* Sc9Al3O2 (space group P-3m1), Zn substituting for Al (site 1 of 2), 1 in 6: LDA D(E) averaged from about 0.4 eV below to about 0.4 eV above E_F 0.841 states/eV per atom
* Ag3SbTe4 (space group Pmn21), Hf substituting for Sb, 1 in 4: BEEF-vdW (remark: doubtful: it includes the strain energy of another functional's geometry) substitution energy E_sub -1.55 eV
* Ca2Pt7CuP3 (space group I-4m2), neutral H at an interstitial site, 26-atom supercell, elemental reference states: rev-vdW-DF2 (remark: doubtful: it includes the strain energy of another functional's geometry) energy of formation 0.47 eV
* (100)-oriented Ba2ThAg2Se5 surface (space group C2/m), d_slab = 6.3 Å: vdW-DF2 CBM depth below vacuum 3.49 eV
* LaPd4Sn2 (space group I4/mcm): PBEsol D(E) averaged from about 0.4 eV below to about 0.4 eV above E_F 0.474 states/eV per atom
* LaPt3Al2 (space group Cmcm), neutral vacancy on the La sublattice, 24-atom supercell, elemental reference states: HSE06 (remark: doubtful: it includes the strain energy of another functional's geometry) energy of formation 4.92 eV
* K3LaBr6 (space group R-3), (11-20) surface, 12.4 Å film: HSE06 surface energy 0.19 J/m^2
* NbV4W5 (space group P4/mmm): SevenNet-0 (machine-learned potential) wavenumber of the lowest-lying optical phonon at the Brillouin zone centre (negative if imaginary) 32.98 cm^-1
* Cu2VSe4 (space group P-42m): HSE06+D3(BJ) D(E) averaged from about 0.4 eV below to about 0.4 eV above E_F 0.441 states/eV per atom
* NbMo3S8 (space group Cm), ultrathin sheet, 1 monolayer: rev-vdW-DF2 calculated E_gap 0.00 eV
* ordered Cs2Sr0.5Ca0.5MgBi2 (space group I-42m): MS1 calculated E_gap 0.84 eV
* VTa4NbC6 (space group P-3m1), neutral vacancy on the vanadium sublattice, 48-atom supercell, elemental reference states: rev-vdW-DF2 (remark: doubtful: it includes the strain energy of another functional's geometry) energy of formation 4.56 eV
* K2Mo3As3 (space group P-6m2), P-for-As substitution (site 1 of 2), site fraction 1/12: r²SCAN D(E) averaged from about 0.4 eV below to about 0.4 eV above E_F 0.489 states/eV per atom
* Ba5Cr5O14 (space group P-3m1), Ta-for-Cr substitution (site 3 of 3), site fraction 1/5: PBEsol (remark: not the ground state) substitution energy E_sub -2.15 eV
* ScZrBi (space group I4/mmm), neutral vacancy on the Bi sublattice, 30-atom supercell, elemental reference states: LDA energy of formation 4.00 eV
* (101)-oriented FeIr3Ga2 surface (space group P4/mmm), d_slab = 11.4 Å: mBEEF (remark: doubtful: it includes the strain energy of another functional's geometry) surface energy 2.38 J/m^2
* ordered Sn0.8Ge0.2S0.8Se1.2 (space group P1), Ga-for-Sn substitution (site 4 of 4), site fraction 1/8: r²SCAN+D3(BJ) a 3.668 angstrom, cell length b 8.908 angstrom, c lattice constant 11.49 angstrom, mean dopant-site bond length (CN = 6) 2.580 angstrom, change in average atomic volume -1.744 %
* KTaN2 (space group I-42d), (110) surface, 4.1 Å film: HSE06 mean NN distance 2.054 angstrom, slab thickness d between the centres of the outermost atoms 2.744 angstrom, minimum interatomic distance 1.777 angstrom
* Pd2Co2Ni2SiGe2 (space group Pm): r²SCAN (remark: doubtful) D(E) averaged from about 0.4 eV below to about 0.4 eV above E_F 0.414 states/eV per atom, spin polarization around the Fermi energy -39.48 %, largest atomic spin magnetic moment 1.675 μ_B, energy relative to the composition-weighted average of Pd2Co2Ni2Ge3 and Pd2Co2Ni2Si3 in their Amm2 forms -17.34 meV atom⁻¹
* MgZn5O6 (space group Pm), Cu-for-Zn substitution (site 3 of 5), site fraction 1/10: r²SCAN net spin magnetisation per cell 1 μ_B, largest atomic spin magnetic moment 0.667 μ_B
* Ta4Pt (space group I4/m), neutral Ta on the Pt site, Ta-rich environment, 25 atoms per supercell: rVV10 (remark: doubtful: it includes the strain energy of another functional's geometry) energy of formation 0.07 eV
* Mg2ScPd2 (space group P-3m1), Cu-for-Mg substitution, site fraction 1/12: r²SCAN D(E) averaged from about 0.4 eV below to about 0.4 eV above E_F 0.510 states/eV per atom
* (010)-oriented AgCu5 surface (space group Cmmm), d_slab = 16.4 Å: BEEF-vdW (remark: doubtful: it includes the strain energy of another functional's geometry) surface energy 1.47 J/m^2
* Zr4Nb2C3N3 (space group C2/m), neutral C on the N site (site 1 of 2), 36-atom supercell, elemental reference states: PBEsol energy of formation 1.94 eV
* germanium dioxide (space group Ama2), In-for-Ge substitution, site fraction 1/12: HSE06 a 8.760 angstrom, cell length b 9.214 angstrom, c lattice constant 5.167 angstrom, mean dopant-site bond length (CN = 4) 2.052 angstrom, change in average atomic volume 3.550 %
* (100)-oriented ordered Cd0.8Zn0.2S0.2Te0.8 surface (space group Imm2), d_slab = 8.9 Å: PET-MAD-S 1.6 (machine-learned potential) (remark: doubtful: the cells may differ in a second way, such as a distortion that only some of them made, so their differences needn't come from the stated change) surface energy 0.29 J/m^2
* (0001)-oriented Y2Pt6P surface (space group R-3m), d_slab = 22.7 Å: HSE03 D(E) averaged from about 0.2 eV below to about 0.2 eV above E_F 0.252 states/eV per atom
* Y2Ni2Sn (space group Immm), (010) surface, 11.1 Å film: PBEsol calculated E_gap 0.00 eV
* InB3N4 (space group P3m1): r²SCAN a 2.775 angstrom, c lattice constant 9.542 angstrom
* Ba4CuAu2 (space group C2/m): r²SCAN mean atomic volume 39.6 Å³ per atom
* Ta2Nb4C3 (space group Cm), neutral vacancy on the Ta sublattice (site 2 of 2), cell size N_atoms = 27: PBEsol D(E) averaged from about 0.4 eV below to about 0.4 eV above E_F 0.522 states/eV per atom
* Be2Hf (space group P6/mmm): PBEsol calculated E_gap 0.00 eV